Calculated properties

Compound & Symmetry & System & Theory & Average nearest-neighbor outward relaxation at the defect site [angstrom] & Maximum change in position of a host atom [angstrom] \\
\hline
rhombohedral Hf2InCuO6 & R3 & Va_In^{×}, 40-atom cell & r2SCAN+D3(BJ) & 0.136 & 0.999 \\
MgCd3Zn2O6 & R3 & neutral O vacancy (site 4 of 4), 24-atom cell & DFT (r2SCAN) & -0.186 & 0.288 \\
rhombohedral In7AsSb6 & R3m & Va_Sb^{×} (site 5 of 6), 42-atom cell & DFT (r2SCAN) & -0.446 & 0.598 \\
cubic RuSr2LiO6 & Fm-3m & Ru_Li^{×}, 40-atom cell & DFT (r2SCAN) & -0.067 & 0.102 \\
Hf2Pt9Bi & P4/mmm & neutral Hf-on-Pt antisite (site 3 of 4), 24-atom cell & DFT (r2SCAN) & 0.008 & 0.178 \\
tetragonal MoTiN & P4/nmm & Va_Ti^{×}, 24-atom cell & DFT (r2SCAN) & 0.066 & 0.122 \\
trigonal ZrHfC & P3m1 & Va_C^{×}, 27-atom cell & DFT (r2SCAN) & 0.060 & 0.063 \\
tetragonal Pd2Mg4Sr & P42/mnm & Mg_Pd^{×}, 28-atom cell & DFT (r2SCAN) & 0.174 & 0.195 \\
hexagonal Zr3HfN4 & P-6m2 & Va_N^{×} (next to 6 Zr), 32-atom cell & DFT (r2SCAN) & 0.039 & 0.050 \\
stannite-type MnCu2GeSe4 & - & Se_Ge^{×}, 32-atom cell & DFT (r2SCAN) & 0.186 & 0.188 \\
monoclinic Sn5Ge7 & P2 & Va_Ge^{×} (site 1 of 4), 24-atom cell & DFT (r2SCAN) & -0.268 & 0.451 \\
Ag9Zn2Al & P4/mmm & neutral Ag vacancy (site 1 of 4), 24-atom cell & DFT (r2SCAN) & -0.046 & 0.074 \\
triclinic Al11RuY & P-1 & Va_Al^{×} (next to 8 Al and 2 Ru), 26-atom cell & DFT (r2SCAN) & -0.081 & 0.178 \\
orthorhombic InScN2 & Pmmm & Va_N^{×} (next to 6 In), 24-atom cell & DFT (r2SCAN) & 0.010 & 0.035 \\
triclinic Al7Ag4Ca3 & P-1 & Va_Ag^{×} (6-fold site), 28-atom cell & DFT (r2SCAN) & -0.084 & 0.175 \\
CsAgZrF6 & P312 & neutral F vacancy, 54-atom cell & DFT (r2SCAN) & 0.137 & 2.144 \\
La2Ni2GeSi & P-6m2 & neutral Si vacancy, 24-atom cell & DFT (r2SCAN) & 0.220 & 0.220 \\
trigonal GaRhMg & P31m & Va_Rh^{×} (next to 6 Ga and 3 Mg), 27-atom cell & DFT (r2SCAN) & -0.001 & 0.087 \\
monoclinic PtRhLa4Te2 & P2/m & Rh_Te^{×} (site 1 of 2), 32-atom cell & DFT (r2SCAN) & -0.247 & 0.261 \\
orthorhombic Sn5Nb & Pmma & Va_Sn^{×} (8-fold site), 24-atom cell & DFT (r2SCAN) & -0.185 & 0.689 \\
SrLa2Ni9 & R-3m & neutral Sr-on-La antisite, 36-atom cell & DFT (PBEsol) & 0.015 & 0.048 \\
rhombohedral HfV2MgO6 & R3 & Va_V^{×} (site 1 of 2), 40-atom cell & DFT (r2SCAN) & 0.223 & 0.246 \\
WMoAl10 & P312 & neutral Al vacancy (site 2 of 5), 36-atom cell & DFT (r2SCAN) & -0.037 & 0.127 \\
tetragonal Zn4HgTe5 & I-4m2 & Va_Te^{×} (site 2 of 3), 30-atom cell & DFT (r2SCAN) & -0.073 & 0.970 \\